{"formula": "ZnMg₂HgSeTe₃", "sg": "Amm2", "xc": "DFT (PBEsol)", "bulk modulus K [GPa]": 41}
{"formula": "Sn3Ge7", "sg": "R3m", "xc": "DFT (PBEsol)", "mean atomic volume [Å3/atom]": 26.4}
{"formula": "Na2ZrO3", "sg": "C2/c", "case": "on the lattice of Na2TiO3", "xc": "r2SCAN meta-GGA", "remark": "without LO-TO splitting", "highest-frequency Γ mode without LO–TO splitting [cm^-1]": 772}
{"formula": "GaBr₂", "sg": "C2/m", "xc": "r²SCAN+D3(BJ)", "maximum phonon frequency at Γ (simulation cell) [cm^-1]": 327.2}